- ScGaN2 (11-20) in P3m1, 6.8 Å film: SCAN EA 2.39 eV
- Nb2Cr2CN in P4mm, W dopant on a Nb site (next to 4 C and 1 N), 1 in 8: DFT (r2SCAN) a 3.032 angstrom, lattice parameter c 7.312 angstrom, doped-site bond distance d_avg, averaged over the 5 nearest neighbours 2.179 angstrom, volumetric strain based on volume per atom -0.766 %